Computed values

cubic K₂CrF₆ (space group Fm-3m) was studied in DFT (PBEsol), where its volume equals 15.1 Å³ per atom.

rhombohedral CoCO₃ (space group R-3c) was studied in DFT (PBE), where its largest spin moment on one atom equals 2.576 μB.

the (11-20) EuGe2-type CaSi₂ surface (11.6 Å film) was studied in PBE+D4 (remark: doubtful: it includes the strain energy of another functional's geometry), where its surface energy equals 0.90 J/m².

Ba2TiSnO6 (space group P4/mmm) was studied in LDA+U, where its volume equals 13.2 Å³ per atom.

Within SevenNet-l3i5+D3(BJ) (machine-learned potential), a neutral vacant O site (next to 1 Au and 3 Sc) in trigonal ScAu₂InO₄ (space group P-3m1) (32-atom cell, from the pure elements) is found to have a formation energy of 3.83 eV.

triclinic Hf₄AgZnAlGa₅ (space group P-1) was studied in DFT (PBEsol), where its formation energy equals -0.40 eV per atom.

Within DFT (r2SCAN), a neutral vacant P site in monoclinic LiNiP₂O₇ (space group C2) (33-atom cell) is found to have a density of states within about 0.4 eV of the Fermi level of 0.209 states/eV per atom, a spin polarisation near the Fermi level of -21.52 %, a net spin moment of the cell of 3.905 μB and a largest spin moment on one atom of 1.603 μB.

Within PET-OMat-S (machine-learned potential), a neutral In vacancy in Cu2InAlO4 (space group Pnnm) (32-atom cell, from the pure elements) is found to have a formation energy of 5.21 eV.

V substituting for Mo (site 1 of 2) in TiNb2Mo2N5 (space group P3m1) (16.7% V) was studied in DFT (PBE), where its lattice constant a equals 2.907 Å, its lattice constant c equals 14.09 Å, its mean distance from the doped site to its 6 nearest neighbours equals 2.145 Å and its change in volume per atom equals -1.003 %.

the (11-20) R8 Ge surface (11.1 Å film, hydrogen-capped) was studied in DFT (PBEsol), where its distance between the film's outermost nuclei other than H equals 9.751 Å and its shortest distance between two atoms other than H equals 2.429 Å.

the (1 1 0) fcc In surface (11.8 Å film) was studied in DFT (PBE) (remark: doubtful), where its mean distance to the nearest neighbour equals 3.295 Å and its shortest distance between two atoms equals 3.264 Å.

Within SevenNet-0+D3(BJ) (machine-learned potential), Mo2SSe3 (space group C2/m) is found to have a volume of 19.5 Å³ per atom.